| Compound | Space group | System | Functional | Calculated energy gap between occupied and unoccupied states [eV] |
|---|---|---|---|---|
| NiTaO4 | I41md | neutral H interstitial, 36-atom cell | DFT (PBEsol) | 0.000 |